Calculated properties

orthorhombic Ba3 Ru2 Sn7 (No. 65) by r²SCAN → real permittivity ε′ at 633 nm -1.7, absorptive part ε_2 of the complex permittivity for 633 nm light 12
orthorhombic Ag1 Pd5 Pt6 (No. 71) by r²SCAN → DOS at E_F 1.57 per eV per atom
orthorhombic Cr1 Cu1 Ge1 S4 (No. 74) by r²SCAN → bulk elastic modulus 95 GPa
monoclinic Ag1 Ga1 Te3 (No. 15) by r2SCAN+rVV10 → average volume of silver atoms by Bader partitioning 22.0 Å3, average volume of gallium atoms by Bader partitioning 17.3 Å3, average volume of tellurium atoms by Bader partitioning 34.4 Å3